At the HSE06 level, the (010) ordered GaP0.2As0.6Sb0.2 surface (Cm) (4.0 Å film) shows a mean distance to the nearest neighbour of 2.384 Å, a distance between the film's outermost nuclei of 3.227 Å and a shortest distance between two atoms of 2.292 Å.
According to PBEsol, a neutral La-on-Tl antisite (site 1 of 2) in I6 La1 Rb1 Tl2 (R3) (30-atom cell) has a net spin moment of the cell of 1.95 μB and a largest spin moment on one atom of 0.464 μB.